Calculated properties

Mg_Ga near the Si3N4/GaN polar-face interfaces, in the GaN, 0.9 Å away from interface 1 with Si3N4, gallium face (0001) by TASK (remark: one site in one model; shallow levels aren't counted) => stable charge state q at EF = EV (GaN) 0.00 e, equilibrium charge state with EF at the conduction band edge of GaN -1 e